Simulation summary

crystal; system; theory; remark; result
interstitial N atom in the subsurface layers of the Al/Rh-terminated RhAl(110) slab; N: 1.3 at./nm², strongest-binding site ≤ 2.15 Å deep; rev-vdW-DF2; -; "lowest of three vibrational eigenfrequencies with only the N atom free to move 396 cm⁻¹; N local vibrational mode (LVM) frequency, middle of three, host frozen 461 cm⁻¹; largest of the three nitrogen vibration frequencies in the rigid-lattice approximation 663 cm⁻¹"
atomic nitrogen adsorbed on the Al–Ni-terminated (110) surface of NiAl; N coverage 5.7 atoms/nm² (4 per cell), most weakly bound adatom at its most stable site, the rest staying adsorbed; rev-vdW-DF2; -; "lowest of three vibrational eigenfrequencies with only the N atom free to move 409 cm⁻¹; N local vibrational mode (LVM) frequency, middle of three, host frozen 501 cm⁻¹; largest of the three nitrogen vibration frequencies in the rigid-lattice approximation 665 cm⁻¹"
excess nitrogen atom in a-W64B20N16; in one cell, at the highest saddle of the easiest endless path, with nearby atoms B 1.47, B 1.48, W 2.13, W 2.14, W 2.31 Å away; r²SCAN; "a learned potential made the glass; no mode is imaginary here, as the unstable one also moves the host"; "vibration frequency of the softest of the three nitrogen modes in a static host 249 cm⁻¹; vibrational wavenumber of N in the frozen host (intermediate of three modes) 545 cm⁻¹; highest of the three local vibrational mode (LVM) frequencies of N in the frozen host 842 cm⁻¹"